wurtzite-type AlN with calcium substituted on 16.7% and titanium on 16.7% of the cation sites, (0001) film at -3% biaxial strain, one quasi-random Al32Ca8Ti8N48 cell by r2SCAN (remark: the same calculation in r2SCAN+rVV10 missed its lab check) -> kt^2 2.3 %
wurtzite Al0.75Sc0.25N with In on 4.17% of the cation sites, stress-free, one quasi-random Al34Sc12In2N48 cell by r2SCAN+rVV10 (remark: this method missed its lab check) -> kt^2 14.3 %
wurtzite-type AlN with lithium substituted on 4.17% and titanium on 8.33% of the cation sites, stress-free, one quasi-random Al42Ti4Li2N48 cell by LDA (remark: the same calculation in r2SCAN+rVV10 missed its lab check) -> kt^2 9.9 %
wurtzite-type GaN with zinc substituted on 4.17% and tin on 4.17% of the cation sites, stress-free, one quasi-random Ga44Zn2Sn2N48 cell by LDA (remark: not checked against measurements) -> kt^2 1.9 %
wurtzite-type ZnO with lithium substituted on 8.33% and gallium on 8.33% of the cation sites, stress-free, one quasi-random Zn40Li4Ga4O48 cell by LDA (remark: not checked against measurements) -> kt^2 8.3 %
wurtzite-type AlN with magnesium substituted on 8.33% and hafnium on 8.33% of the cation sites, (0001) film at -3% biaxial strain, one quasi-random Al40Mg4Hf4N48 cell by LDA (remark: the same calculation in r2SCAN+rVV10 missed its lab check) -> kt^2 5.5 %
boron-doped wurtzite AlN (25% of cation sites) with dopants only in alternate basal planes, stress-free, Al36B12N48 cell by LDA (remark: the same calculation in r2SCAN+rVV10 missed its lab check) -> kt^2 6.8 %
w-AlN with 6.25% Zr and 2.08% compensating vacancies on the cation sublattice, (0001) film at -2% biaxial strain, one quasi-random Al44Zr3N48 cell by PBEsol (remark: the same calculation in r2SCAN+rVV10 missed its lab check) -> kt^2 11.7 %
wurtzite-type AlN with magnesium substituted on 16.7% and silicon on 16.7% of the cation sites, (0001) film at +1% biaxial strain, one quasi-random Al32Mg8Si8N48 cell by PBEsol (remark: the same calculation in r2SCAN+rVV10 missed its lab check) -> kt^2 10.0 %
wurtzite AlN with Mg on 16.7% of the cation sites and Si on 16.7% of the cation sites, stress-free, one quasi-random Al32Mg8Si8N48 cell by r2SCAN (remark: the same calculation in r2SCAN+rVV10 missed its lab check) -> kt^2 6.3 %
wurtzite AlN with Ca on 16.7% of the cation sites and Ta on 8.33% of the cation sites, stress-free, one quasi-random Al36Ca8Ta4N48 cell by r2SCAN+rVV10 (remark: this method missed its lab check) -> kt^2 10.0 %
scandium-doped wurtzite GaN (50% of cation sites), (0001) film at +1% biaxial strain, one quasi-random Ga24Sc24N48 cell by r2SCAN (remark: not checked against measurements) -> kt^2 31.3 %
yttrium-doped wurtzite Al0.75Sc0.25N (16.7% of cation sites), (0001) film at -1% biaxial strain, one quasi-random Al28Sc12Y8N48 cell by r2SCAN+rVV10 (remark: this method missed its lab check) -> kt^2 16.9 %
neodymium-doped wurtzite AlN (4.17% of cation sites), stress-free, one quasi-random Al46Nd2N48 cell by HSE06 (remark: the same calculation in r2SCAN+rVV10 missed its lab check) -> kt^2 7.1 %
wurtzite-type Al0.75Sc0.25N with magnesium substituted on 4.17% and hafnium on 4.17% of the cation sites, stress-free, one quasi-random Al32Sc12Hf2Mg2N48 cell by PBEsol (remark: the same calculation in r2SCAN+rVV10 missed its lab check) -> kt^2 21.2 %
wurtzite-type Al0.67Sc0.33N with zinc substituted on 8.33% and titanium on 8.33% of the cation sites, stress-free, one quasi-random Al24Sc16Ti4Zn4N48 cell by LDA (remark: the same calculation in r2SCAN+rVV10 missed its lab check; functionals disagree widely) -> kt^2 44.6 %
wurtzite-type GaN with zinc substituted on 16.7% and hafnium on 16.7% of the cation sites, (0001) film at 0% biaxial strain, one quasi-random Ga32Zn8Hf8N48 cell by LDA (remark: not checked against measurements) -> kt^2 8.2 %
wurtzite GaN with Yb on 33.3% of the cation sites, stress-free, one quasi-random Ga32Yb16N48 cell by HSE06 (remark: not checked against measurements) -> kt^2 11.1 %
GaN in the B4 (wurtzite) structure, (0001) film at +2% biaxial strain by r2SCAN (remark: not checked against measurements) -> kt^2 2.6 %
Mg-substituted wurtzite GaN, 18.8% on cation sites, with 6.25% of N sites vacant to compensate, stress-free, one quasi-random Ga39Mg9N45 cell by r2SCAN (remark: not checked against measurements) -> kt^2 2.8 %
AlN in the B4 (wurtzite) structure, stress-free by r2SCAN (remark: the same calculation in r2SCAN+rVV10 missed its lab check) -> kt^2 6.4 %
wurtzite-type GaN with magnesium substituted on 8.33% and silicon on 8.33% of the cation sites, stress-free, one quasi-random Ga40Mg4Si4N48 cell by r2SCAN (remark: not checked against measurements) -> kt^2 1.5 %
w-AlN with 6.25% Si and 2.08% compensating vacancies on the cation sublattice, (0001) film at +1% biaxial strain, one quasi-random Al44Si3N48 cell by r2SCAN+rVV10 (remark: this method missed its lab check) -> kt^2 9.1 %
w-AlN with 12.5% Hf and 4.17% compensating vacancies on the cation sublattice, stress-free, one quasi-random Al40Hf6N48 cell by LDA (remark: the same calculation in r2SCAN+rVV10 missed its lab check) -> kt^2 19.3 %